At the r²SCAN level, S solute atom at the [1-10]-axis Σ11 symmetric tilt CSL boundary on the (332) plane of fcc Cu (solute coverage of one atom per 1.20 nm²) (remark: this method missed its lab check) shows a segregation energy at the most stable site, relative to a substitutional site in bulk Cu (negative = favorable segregation) of -0.68 eV.